Calculated properties

Fe4Pt5Pd (P4/mmm), Ni substituting for Fe (site 2 of 2), 12.5% Ni / r²SCAN / lattice constant a 2.737 Å / lattice constant c 18.80 Å / mean distance from the doped site to its 12 nearest neighbours 2.677 Å / change in volume per atom -0.590 %